Computed values

| compound | space group | theory | remark | electron effective mass m* [m_e] |
|---|---|---|---|---|
| YAgSe2 | P-3m1, No. 164 | r²SCAN+D3(BJ)-ATM | - | 0.59 |
| Ca2O2BrCl | C2/m, No. 12 | rVV10 | doubtful | 1.34 |
| Al7P2As3Sb2 | R3m | r2SCAN meta-GGA | - | 0.35 |
| La2TeSeHF | Imm2, No. 44 | r2SCAN meta-GGA | - | 0.37 |
| Cs2MgGeCl6 | Fm-3m | HSE12 | - | 0.42 |
| MgAu2SiSe4 | I-42m, No. 121 | HISS+SOC | - | 0.13 |
| BaAg2SiSe4 | I-42m, No. 121 | r2SCAN meta-GGA | - | 0.18 |
| MgCd2Hg2S5 | R3m | AM05 | - | 0.08 |
| MgHgZn2O4 | Pmm2 | r2SCAN meta-GGA | - | 0.15 |
| PbZnTe2 | P-4m2, No. 115 | LAK | - | 0.77 |
| GeIBr2 | C2/m, No. 12 | optB88-vdW | doubtful | 1.15 |
| PbLaLiSeTe2 | Cmcm, No. 63 | WC | - | 0.47 |